Calculated properties

When the reaction O-H* + HfCl4 → O-HfCl3* + HCl (first ligand exchange) on hydroxylated α-Al2O3(0001), with 5.1 terminal OH and 5.1 bridging OH per nm² (simulation cell of area 1.37 nm²) is calculated with r²SCAN+rVV10 (remark: other bonds change too), the ZPE contribution to Ea (from the adsorbed state) is -0.16 eV.